DFT results

Na2PbSeBr2 [I4/mmm]; DFT (r2SCAN) (remark: or more); hole effective mass in the heaviest direction: 50 m_e
NaGeP [P63mc]; DFT (r2SCAN); hole effective mass in the heaviest direction: 4.06 m_e; splitting between the top two valence bands at the VBM: 1.15 eV; p-type Nv*K*: 17.4
cinnabar (mercuric sulfide); r²SCAN+rVV10; hole effective mass in the heaviest direction: 2.99 m_e; splitting between the top two valence bands at the VBM: 0.27 eV; minimum CB to CB+1 separation ΔE_min around the CBM: 1.89 eV; smallest energy separation to the next band among states near the valence band maximum: 0.00 eV
CaLu2Se4 [P2/m]; r²SCAN+rVV10; hole effective mass in the heaviest direction: 1.34 m_e; splitting between the top two valence bands at the VBM: 0.05 eV; minimum CB to CB+1 separation ΔE_min around the CBM: 1.66 eV; smallest energy separation to the next band among states near the valence band maximum: 0.00 eV
RbTlBi2S4 [R-3m]; DFT (r2SCAN); hole effective mass in the heaviest direction: 16.92 m_e; splitting between the top two valence bands at the VBM: 1.31 eV; minimum CB to CB+1 separation ΔE_min around the CBM: 0.33 eV; smallest energy separation to the next band among states near the valence band maximum: 0.77 eV; abs(Ec↑ − Ec↓): 0.00 eV; magnitude of the exchange splitting of the valence band edge: 0.00 eV
MgTiNi2Bi2 [I-42d]; r²SCAN+rVV10; hole effective mass in the heaviest direction: 0.85 m_e; splitting between the top two valence bands at the VBM: 0.13 eV; minimum CB to CB+1 separation ΔE_min around the CBM: 0.00 eV; smallest energy separation to the next band among states near the valence band maximum: 0.05 eV; mean effective mass m* of the heavier charge carrier: 1.11 m_e; electron–hole directional contrast: 6.7
HgMnS2 [P-4m2]; r²SCAN+rVV10; hole effective mass in the heaviest direction: 3.10 m_e; splitting between the top two valence bands at the VBM: 0.27 eV; minimum CB to CB+1 separation ΔE_min around the CBM: 1.58 eV; smallest energy separation to the next band among states near the valence band maximum: 0.08 eV
BiMnTe2I [R3m]; r²SCAN+rVV10; hole effective mass in the heaviest direction: 4.41 m_e; splitting between the top two valence bands at the VBM: 0.18 eV; minimum CB to CB+1 separation ΔE_min around the CBM: 0.08 eV; smallest energy separation to the next band among states near the valence band maximum: 0.03 eV
CuSi2P3 [Cc]; r²SCAN+rVV10; hole effective mass in the heaviest direction: 6.75 m_e; splitting between the top two valence bands at the VBM: 0.92 eV; minimum CB to CB+1 separation ΔE_min around the CBM: 0.65 eV; smallest energy separation to the next band among states near the valence band maximum: 0.20 eV; mean effective mass m* of the heavier charge carrier: 0.54 m_e; electron–hole directional contrast: 15.5
BaPb2P2 [P63/mmc]; r²SCAN+rVV10; hole effective mass in the heaviest direction: 0.36 m_e; splitting between the top two valence bands at the VBM: 0.88 eV; minimum CB to CB+1 separation ΔE_min around the CBM: 0.20 eV; smallest energy separation to the next band among states near the valence band maximum: 0.67 eV; mean effective mass m* of the heavier charge carrier: 0.23 m_e
BaAg2MgV2O8 [P-3]; DFT (r2SCAN) (remark: or more); hole effective mass in the heaviest direction: 50 m_e
Zn4AlPS4 [I-4]; DFT (r2SCAN); hole effective mass in the heaviest direction: 1.19 m_e; splitting between the top two valence bands at the VBM: 0.00 eV; minimum same-k energy spacing from the lowest conduction band to the next near the conduction band minimum: 2.06 eV; smallest energy separation to the next band among states near the valence band maximum: 0.00 eV